Zn2InZr (I-4m2) was studied in MACE-MPA-0 (machine-learned potential), where its energy of formation equals -0.1 eV/atom.
AlMg4 (Immm) was studied in DFT-HSE06 (remark: doubtful: it includes the strain energy of another functional's geometry), where its energy of formation equals 0.0 eV/atom.
Within WC, NbW3VC5 (P3m1) (remark: doubtful: it includes the strain energy of another functional's geometry) is found to have an energy of formation of -0.2 eV/atom.
Within DFT-r2SCAN, Na2AcLuTe4 (P2/m) is found to have an energy of formation of -1.6 eV/atom.
chalcopyrite lithium indium sulfide (I-42d) was studied in PET-OMat-S (machine-learned potential), where its energy of formation equals -1.0 eV/atom.
Within r2SCAN+D3(BJ), magnesium indium telluride (I-42m) (remark: doubtful: it includes the strain energy of another functional's geometry) is found to have an energy of formation of -0.6 eV/atom.
NbIn3 (I4/mmm) was studied in BEEF-vdW, where its energy of formation equals 0.1 eV/atom.
Al4Ag (R-3m) was studied in PET-OMat-S (machine-learned potential), where its energy of formation equals 0.0 eV/atom.
Within BEEF-vdW, LaPtC2 (Amm2) (remark: doubtful: it includes the strain energy of another functional's geometry) is found to have an energy of formation of -0.3 eV/atom.
Within BEEF-vdW, SnTiZr2S6Se2 (Cm) is found to have an energy of formation of -1.2 eV/atom.
Hf4RuCo (I422) was studied in DFT-r2SCAN, where its energy of formation equals -0.3 eV/atom.
ScPS2 (Cm) was studied in PET-MAD-S 1.6 (machine-learned potential), where its energy of formation equals -1.3 eV/atom.
Te4As3PCl4 (P3m1) was studied in PBEsol+D3, where its energy of formation equals -0.4 eV/atom.
Sn2NaAgBr6 (R3) was studied in SevenNet-0 (machine-learned potential), where its energy of formation equals -1.0 eV/atom.
In the lab, AlAu2 (γ) shows a formation enthalpy of -104.7 kJ/mol. AlAu2 (C2/m) was studied in DFT-HSE06 (remark: doubtful: it relaxed to a cell whose proportions differ from the given one's by over 8%), where its energy of formation equals -0.3 eV/atom.
Within DFT-PBEsol, GaIr2Ti (P4/mmm) is found to have an energy of formation of -0.7 eV/atom.